copper (space group Fm-3m), suspended (100)-oriented film, 0.18 nm in thickness,, 1-atomic-layer slab, [011] transport direction, 300 K | RPBE on rescaled r²SCAN geometries (remark: not checked against measurements) | ballistic conductance per width: 3.11 G₀/nm | ballistic conductance per cross-sectional area: 1.31 ×10¹⁵ S/m² | ratio to the bulk's ballistic conductance per area: 1.17 | ratio to the bulk's conductivity (at the same constant relaxation time): 1.32
niobium (space group Im-3m), suspended (100)-oriented film, 2.99 nm in thickness,, thickness 18 ML, temperature 300 K, current direction [011] | PBEsol + non-self-consistent spin-orbit coupling on rescaled r²SCAN geometries (remark: not checked against measurements) | ballistic conductance per width: 51.2 G₀/nm | ballistic conductance per cross-sectional area: 1.34 ×10¹⁵ S/m² | ratio to the bulk's ballistic conductance per area: 0.701 | ratio to the bulk's conductivity (at the same constant relaxation time): 0.588